Computed values

Calculations on a surface Hf atom (bonded to 6 O, and to N of the adsorbate; 1.8 Å below the adsorbate-free surface's top heavy atom) beside intact adsorbed HNEtMe on hydroxylated ($\bar{1}$11) surface of monoclinic HfO$_2$ with 2.3 terminal and 2.3 bridging OH groups per nm² (coverage 0.76 per nm²) with HSE06 ΔSCF on r2SCAN+rVV10 geometries (remark: its lab check passed, but had no case like this; its calibration, in a metal, may not carry over; less sure for a transition metal in a compound) yield a binding energy E$_b$ of the hafnium 4f7/2 level with respect to the vacuum level of the surface without adsorbates (calibrated to one measured line) of 21.46 eV.